Computed values

Crystal & System & Theory & Remark & Result \\
\hline
θ-TaN(0001), with a full layer of NH in the places of the next N & reaction N-H* + MoF6 → N-MoF5* + HF, 0.89 nm² cell & RPBE//r2SCAN+rVV10 & r2SCAN+rVV10 missed its lab check on barriers; its electronic state is in doubt & transition-state energy (relative to the separated reactants) 1.64 eV \\
methylated amorphous SiO2 (a model of SiOCH), with 2.8 Si-CH3 and 1.4 OH per nm², carrying the product of O-H* + Mo(NMe2)4 → O-Mo(NMe2)3* + HNMe2 & reaction Mo(NMe2)3* + H2 → MoH(NMe2)2* + HNMe2, simulation cell cross-section 1.45 nm² & optB88-vdW//r2SCAN+rVV10 & not checked against measurements; one patch of a glass that a learned potential made; the reference surface isn't in its lowest form; the reference surface relaxed to a lower form; the slab may have a lower form & transition-state energy (relative to the separated reactants) 1.02 eV \\
clean Pt(111) & reaction MoCl5 → MoCl4* + Cl* at a full inhibitor layer of butanethiol (bound by BuSH → C4H9S* + ½ H2; 5.4 per nm²), less one molecule per cell,, simulation cell cross-section 1.67 nm² & optB88-vdW//r2SCAN+rVV10 & not checked against measurements; from a constrained structure, not a true saddle; the inhibitors move aside, over an unknown barrier & transition-state energy (relative to the separated reactants) -0.79 eV; activation barrier (from the adsorbed state) 0.71 eV; shift of the transition-state energy by the inhibitor (inhibited less uninhibited surface, each at its best site) 1.56 eV \\
clean Ru(0001) & reaction HfCp(NMe2)3 → Hf(C5H5)(NMe2)2* + NMe2* (HfCp(NMe2)3 = (cyclopentadienyl)tris(dimethylamido)hafnium) at a full inhibitor layer of butyltrihydroxysilane (bound by Si(nBu)(OH)3 → SiC4H11O3* + ½ H2; 5.1 per nm²), less one molecule per cell,, simulation cell cross-section 1.57 nm² & rev-vdW-DF2//r2SCAN+rVV10 & not checked against measurements; from a constrained structure, not a true saddle; the reference layer relaxed to a lower form & transition-state energy (relative to the separated reactants) 4.83 eV; activation barrier (from the adsorbed state) 5.44 eV; shift of the transition-state energy by the inhibitor (inhibited less uninhibited surface, each at its best site) 6.61 eV \\